DFT results

| Crystal | Symmetry | Method | Remark | Result |
|---|---|---|---|---|
| Bi₉Ti₈ | P4/nmm, tetragonal | r2SCAN | - | mean atomic volume 23.1 Å³/atom |
| CsPb(BF4)3 | Cm | r2SCAN | - | E above hull 11 meV/atom; cohesive energy of the solid 4.99 eV/atom; mass density 3.70 g/cc; heat of formation with spin-orbit effects included -3.049 eV/atom |
| FeP₃O₉ | P2₁2₁2₁, orthorhombic | HSE06 | - | theoretical lowest direct bandgap 4.42 eV |
| Pt₃Sb | Cmmm, orthorhombic | r2SCAN | - | bare plasma frequency ω_pl 4.09 eV; square root of the mean-square Fermi velocity 4.25 ×10⁵ m/s; ρ_0λ product 13.7 ×10⁻¹⁶ Ω m²; minimum plasma frequency 3.96 eV; plasma frequency along the direction where it is highest 4.17 eV; ρλ along the most favorable axis 12.4 ×10⁻¹⁶ Ω m² |
| Sr2AgIn | P21/m | r2SCAN | - | formation energy from the elements -0.38 eV/atom |
| C₂₆H₃₈N₄NiO₄ | P1̄, triclinic | r2SCAN+rVV10 shifted to the HSE06 gap | - | RI (long-wavelength limit) 1.76; optical dielectric constant 3.11; real part of the complex refractive index at 589 nm 1.82; birefringence in the long-wavelength limit 0.321; birefringence value (Δn) at λ = 589 nm 0.378; Abbe number 16 |
| Li2CeSnBr8 | P-1 | r2SCAN+rVV10 | - | theoretical band-gap energy 0.44 eV |
| MnTlCl₃ | Pnma, orthorhombic | r2SCAN+U | - | valence-band separation E_v1 − E_v2 within the VBM spin channel 0.00 eV |
| Cu₃TeS₃F | R3m, rhombohedral | r2SCAN | - | effective mass of conduction electrons within the a–b plane 0.41 m_e; effective electron mass in the c direction 1.4 m_e |
| Nb₃TaN | P2/m, monoclinic | r2SCAN | - | L* (CIELAB colour) 80; CIELAB a* 0.00; b* value 3; C* value in CIELAB color space 3 |
| Cu₉Mg₂Dy | P6₃/mmc, hexagonal | r2SCAN | - | real part of the dielectric constant at a wavelength of 633 nm -14; Im(ε) at 633 nm 8.4 |
| C₇H₈CuIN₂O₂ | P1̄, triclinic | r2SCAN+rVV10 | - | stiffness matrix element C44 16.8 GPa; stiffness matrix element C55 10.2 GPa; stiffness matrix element C66 8.1 GPa; stiffness matrix element C14 -0.1 GPa; stiffness matrix element C15 -0.4 GPa; stiffness matrix element C16 -0.2 GPa |
| Cu₄Ho₃Si₄ | Immm, orthorhombic | r2SCAN | - | mean atomic volume 16.4 Å³/atom |
| Sn₃Rh₄Y₂ | Cmce, orthorhombic | r2SCAN | - | mean Bader charge on yttrium atoms 1.72 e; mean Bader charge on rhodium atoms -1.04 e; mean Bader charge on tin atoms 0.23 e |
| Mg₃Rb₂SiAs₄ | C222, orthorhombic | r2SCAN+rVV10 | - | CBM effective mass 0.50 m_e |
| C₁₆H₁₇NO₅ | P1̄, triclinic | r2SCAN+rVV10 | - | m_h* along a 4.4 m_e; effective mass of holes normal to the (010) plane 28 m_e |
| Rh₃TbC | Pm3̄m, cubic | r2SCAN | - | formation energy from the elements -0.57 eV/atom |
| NpInCdCl₆ | P3̄1c, trigonal | r2SCAN+U | - | formation energy from the elements -1.70 eV/atom |
| Pd₁₃Sb₂ | P1̄, triclinic | r2SCAN | - | minimum Pd–Sb interatomic distance 2.75 Å; minimum Pd–Pd interatomic distance 2.77 Å |
| Rh₁₂RuMn₃ | P4/mmm, tetragonal | r2SCAN | - | electron occupation of the 3d subshell per manganese atom 5.5; Mn 3d-band center vs. E_F (occupied states) -2.79 eV; electron occupation of the 4d subshell per ruthenium atom 7.1; Ru 4d-band center vs. E_F (occupied states) -3.16 eV; electron occupation of the 4d subshell per rhodium atom 8.2; Rh 4d-band center vs. E_F (occupied states) -2.91 eV |
| V₅Li₃O₈ | C2/m, monoclinic | r2SCAN+U | - | CBM effective mass 0.76 m_e |
| CrMoW₂V | P2₁/m, monoclinic | r2SCAN | - | total magnetic moment per atom 0.00 Bohr magnetons per atom |
| RbAgRuF6 | P312 | r2SCAN | - | Ru local moment 1.19 μB; F local moment 0.06 μB |
| ZnLa₆Si₂ | Immm, orthorhombic | r2SCAN | metallic, and in good metals electrons carry most of the heat | bulk/shear modulus ratio 1.72; longitudinal elastic wave velocity (v_l) 3.38 km s⁻¹; transverse sound velocity 1.93 km s⁻¹; mean acoustic wave velocity 2.15 km s⁻¹; Debye characteristic temperature 205 K; κ_L,min 0.41 W/m-K |